DFT results

Within PBE0-D3(BJ), the gas-phase reaction MoF4 → MoF3 + F is found to have a molar reaction enthalpy at 298 K of 430.4 kJ/mol and a ΔS at 298 K and 1 bar of 128 J/(mol K).
Within PBE0-D3(BJ)//ωB97X-D3(BJ), the gas-phase ligand exchange GeCl4 + Al(N(CH3)2)3 → GeCl3N(CH3)2 + Al(N(CH3)2)2Cl (remark: not checked against measurements) is found to have a ΔH of reaction at 298 K of -52.6 kJ/mol.
the gas-phase reaction SiMe3(NEt2) + NH3 → SiMe2(NH2)(NEt2) + CH4 was studied in PBE0-D3(BJ), where its enthalpy change of the reaction at 298 K equals -61.8 kJ/mol and its reaction entropy change at 298 K, 1 bar equals -11 J/(mol K).
Within PBE0-D3(BJ), the gas-phase reaction Si(CH3)3(OC(CF3)(CHC(CF3)(O))) → Si(CH3)3(OH) + CF3CCC(CF3)O (remark: not checked against measurements) is found to have a molar reaction enthalpy at 298 K of 202.4 kJ/mol and a ΔS at 298 K and 1 bar of 216 J/(mol K).
the gas-phase reaction PF3 → PF2 + F was studied in r2SCAN+rVV10//PBE0-D3(BJ), where its molar reaction enthalpy at 298 K equals 543.6 kJ/mol.
Within ωB97M-V//PBE0-D3(BJ), the gas-phase reaction SiH3(NHtBu) → SiH2 + tBuNH2 (remark: not checked against measurements) is found to have an enthalpy change of the reaction at 298 K of 267.8 kJ/mol, a free energy change ΔG for the reaction at 298 K, 1 bar of 222 kJ/mol, a free energy change ΔG for the reaction at 500 K, 1 bar of 190 kJ/mol and a free energy change ΔG for the reaction at 700 K, 1 bar of 159 kJ/mol.
the gas-phase reaction Si(OCH3)3(CH2CH2CH3) + SiF(OH)(OSiH3)2 → Si(OCH3)2(CH2CH2CH3)(OSiF(OSiH3)2) + CH3OH (second reactant: a molecular model of a silanol beside a fluoride; surface modeled: silica) was studied in PW6B95-D3(BJ)//ωB97X-D3(BJ) (remark: not checked against measurements), where its ΔH of reaction at 298 K equals -42.8 kJ/mol.
Within ωB97M(2)//PBE0-D3(BJ), the gas-phase reaction InH2(NHtBu) → InH2(NH2) + Me2C=CH2 (remark: not checked against measurements) is found to have an enthalpy change of the reaction at 298 K of 65.4 kJ/mol.
Within rev-vdW-DF2//PBE0-D3(BJ), the gas-phase reaction Al(CH3CH(CH2)CH3)2(CH2CHCH2) → Al(CH3CH(CH2)CH3)2 + CH2CHCH2 (remark: not checked against measurements) is found to have a molar reaction enthalpy at 298 K of 268.8 kJ/mol.
Within r2SCAN-D4//ωB97X-D3(BJ), the ligand-exchange pathway from RhF6 + Al(CH3)2Cl to RhClF5 + Al(CH3)2F in the gas phase (remark: not checked against measurements) is found to have a ΔH of reaction at 298 K of -52.0 kJ/mol.
Within PBE0-D3(BJ)//ωB97X-D3(BJ), gas-phase H2 activation by RuCl2(CO)2 through oxidative addition to yield RuH2Cl2(CO)2 (remark: the same calculation in ωB97M-V missed its lab check on transition metals' reaction enthalpies; a species has a lower, rearranged form) is found to have a ΔH of reaction at 298 K of 5.1 kJ/mol.
the gas-phase protolysis WH2Cp2 + HI → WH2CpI + CpH was studied in r2SCAN-D4//ωB97X-D3(BJ) (remark: the same calculation in ωB97M-V missed its lab check on transition metals' reaction enthalpies), where its ΔH of reaction at 298 K equals 121.1 kJ/mol.
Within PBE0-D3(BJ), the gas-phase reaction AsH2(NiPr2) → AsH2(NHiPr) + propene (remark: not checked against measurements) is found to have an enthalpy change of the reaction at 298 K of 70.0 kJ/mol and a reaction entropy change at 298 K, 1 bar of 188 J/(mol K).
Within r2SCAN-D4//PBE0-D3(BJ), the gas-phase reaction SnH3Ph → SnH2 + C6H6 (remark: not checked against measurements) is found to have an enthalpy change of the reaction at 298 K of 61.5 kJ/mol.
Within ωB97M-V//ωB97X-D3(BJ), the gas-phase abstraction reaction of H atoms with SnCl4 to give SnCl3 and HCl is found to have a ΔH of reaction at 298 K of -84.4 kJ/mol, a ΔG of reaction at 100 °C and 1 bar of -105.6 kJ/mol, a ΔG of reaction at 200 °C and 1 bar of -111.2 kJ/mol, a ΔG of reaction at 300 °C and 1 bar of -116.4 kJ/mol and a ΔG of reaction at 400 °C and 1 bar of -121.4 kJ/mol.
Within r2SCAN-D4//ωB97X-D3(BJ), the gas-phase insertion Ru(CH3)Cp(CO)2 + SiH2 → Ru(SiH2CH3)Cp(CO)2 (remark: the same calculation in ωB97M-V missed its lab check on transition metals' reaction enthalpies) is found to have a ΔH of reaction at 298 K of -371.6 kJ/mol.
the gas-phase reaction SnH3(tBu) → SnH2 + isobutane was studied in ωB97M(2)//PBE0-D3(BJ) (remark: not checked against measurements), where its enthalpy change of the reaction at 298 K equals 52.6 kJ/mol.
Within rev-vdW-DF2//PBE0-D3(BJ), the gas-phase reaction Co(Me-amd)2 → Co(CH3NC(CH3)N)(Me-amd) + CH3 (Me-amd: N,N'-dimethylacetamidinate) (remark: not checked against measurements; a ground state's spin is unsure) is found to have a molar reaction enthalpy at 298 K of 225.5 kJ/mol.
the gas-phase reaction GeMe3(NiPr2) → GeHMe3 + iPrN=CMe2 was studied in ωB97M(2)//PBE0-D3(BJ) (remark: not checked against measurements), where its enthalpy change of the reaction at 298 K equals 70.4 kJ/mol.
the gas-phase reaction PH2(OiPr) → PH + iPrOH was studied in CCSD(T)//PBE0-D3(BJ) (remark: not checked against measurements), where its enthalpy change of the reaction at 298 K equals 211.0 kJ/mol.
Within ωB97M-V//PBE0-D3(BJ), the gas-phase reaction ZrH4 + H2S → ZrH3(SH) + H2 (remark: not checked against measurements) is found to have an enthalpy change of the reaction at 298 K of -138.7 kJ/mol, a free energy change ΔG for the reaction at 298 K, 1 bar of -139 kJ/mol, a free energy change ΔG for the reaction at 500 K, 1 bar of -139 kJ/mol and a free energy change ΔG for the reaction at 700 K, 1 bar of -141 kJ/mol.
Within PBE0-D3(BJ)//ωB97X-D3(BJ), the gas-phase ligand exchange Ir(hfac)(CO)2 + AlH3 → IrH(CO)2 + AlH2(hfac) (hfac: hexafluoroacetylacetonate) (remark: not checked against measurements) is found to have a ΔH of reaction at 298 K of -58.1 kJ/mol.
Ta((CH3)3CN)(N(CH3)2)3 + H2O → Ta((CH3)3CNH)(N(CH3)2)3(OH) (addition, gas phase) was studied in PBE0-D3(BJ)//ωB97X-D3(BJ) (remark: not checked against measurements), where its ΔH of reaction at 298 K equals -85.8 kJ/mol.
the gas-phase reaction GaMe2Cl + HF → GaMe2F + HCl was studied in ωB97M-V//PBE0-D3(BJ), where its enthalpy change of the reaction at 298 K equals 25.0 kJ/mol, its free energy change ΔG for the reaction at 298 K, 1 bar equals 23 kJ/mol, its free energy change ΔG for the reaction at 500 K, 1 bar equals 22 kJ/mol and its free energy change ΔG for the reaction at 700 K, 1 bar equals 21 kJ/mol.